W3MoC2 (P2/m), neutral C vacancy (site 2 of 4), 36-atom cell; DFT (r2SCAN); average outward movement of the atoms coordinating the defect site -0.053 Å; largest atomic shift in the host crystal 0.078 Å
intermetallic Y₂NiAl₈ (P4/mmm, #123), neutral Alᵢ, pure-element reservoirs, 33-atom supercell; r2SCAN+rVV10 (remark: doubtful: it includes the strain energy of another functional's geometry); E_f 1.39 eV
ordered LiBr₀.₅I₀.₅(010) surface (Cm, #8), d_slab = 6.5 Å; hybrid DFT (HSE06); calculated E_g^dir 5.485 eV
Sr3V2O8 (R-3m), Bi substituting for V, 1 in 4; DFT (r2SCAN); ΔE_sub 8.58 eV
titanium niobium silicide (TiNb₂Si₂) (P4/mbm, #127), In_Si, substitution level 1/12; rev-vdW-DF2; average DOS within approximately ±0.4 eV of the Fermi level 0.388 states/eV per atom
lithium mercury bromide (Li₂HgBr₄) (P4̄2m, #111), Sb_Hg, substitution level 1/4; r2SCAN+D3(BJ)-ATM; ΔE_sub 1.90 eV
Nb15In (Pm-3m), neutral N interstitial, 32-atom cell; DFT (r2SCAN); average DOS within approximately ±0.4 eV of the Fermi level 0.983 states/eV per atom
strontium iridium cobalt oxide (SrIrCoO₆) (P312, #149), (112̄0) facet, d_slab = 5.1 Å; SG4; calculated band gap 0.28 eV
BeZn2Te3 (P3m1), (11-20) surface, 4.2 Å film; hybrid DFT (HSE06); ⟨d_NN⟩ 2.468 Å; z_max − z_min of the slab's atomic positions 2.740 Å; minimum interatomic distance 2.349 Å
intermetallic La₂Sc₃(112̄0) surface (R3̄m, #166), d_slab = 6.8 Å; r2SCAN+SOC (remark: doubtful: it includes the strain energy of another functional's geometry); E_surf 1.07 J/m²
vacancy-ordered double perovskite Cs2SnBr6 (Fm-3m), (111) surface, 6.2 Å film; DFT (PBEsol); E_surf 0.07 J/m²
Rb2VCl3F (Immm), (100) surface, 4.2 Å film; HISS (remark: not the ground state); calculated band gap 4.23 eV